zinc-blende ZnSe (F-43m), Si on Zn's site, charge +2, no free-carrier scattering, 1e20 defects/cm³ / HSE06 (partly with r2SCAN force constants) + T-matrix and Boltzmann transport (remark: the same calculation in r2SCAN missed its lab check on dopants that give free carriers) / average defect scattering rate of 0.5 THz phonons from mass contrast alone: 0.0060 ns⁻¹ / average defect scattering rate of 1 THz phonons from mass contrast alone: 0.12 ns⁻¹ / average defect scattering rate of 1.5 THz phonons from mass contrast alone: 0.92 ns⁻¹ / average defect scattering rate of 2 THz phonons from mass contrast alone: 6.0 ns⁻¹ / average defect scattering rate of 3 THz phonons from mass contrast alone: 38 ns⁻¹